LDA + Landauer transport predicts that Mn substituting for Ti at the (131) twin boundary in C54 TiSi2 (2.74 solute atoms per nm², with a the shortest axis and c the longest) (remark: the same calculation in r2SCAN missed its lab check on pure metals' clean boundaries; the functionals differ widely on the added resistance; what a magnetic solute adds depends strongly on the functional; the functionals differ on the solute's moment; may not be converged; its magnetic state is unsure) has a RA of the spin-up channel alone of 4.76 fΩ m² and a spin-down specific resistance of 4.76 fΩ m².